DFT results

melt-quenched amorphous InGaZnO₄ (quench rate 3 K/ps), O atom (neighbours In at 2.18 Å (which has 5 O), In at 2.23 Å (4 O), In at 2.23 Å (5 O), In at 2.25 Å (6 O); 2.77 Å from the defect) at an O vacancy holding one H (charge 0; as H on metal; the missing O was bonded to 2 In and 1 Zn; nearest metals In at 1.9 Å, In at 2.1 Å, Zn at 2.1 Å, Ga at 3.3 Å and Zn at 3.4 Å) | LAK on r2SCAN geometries (remark: a learned potential made the glass; it may ionize in a larger cell; this form is never the stable one in HSE06) | atomic s spin population ρs in the PAW sphere: 0.015 electrons | p spin population ρp inside the atom's PAW sphere: 0.072 electrons